DFT results

Formula & Space group & System & Functional & Result \\
\hline
phosgenite-type Pb$_2$CO$_3$Br$_2$ & - & at 5 GPa & GGA-PBEsol & theoretical E$_g$ 2.67 eV \\
Pr$_2$MgSnO$_6$ & P4/mmm & at 5 GPa & GGA-PBEsol & DOS within ~0.2 eV of E$_F$ 1.740 states/eV per atom; spin polarization P close to the Fermi level 100 %; highest spin moment of any atom 1.917 μB \\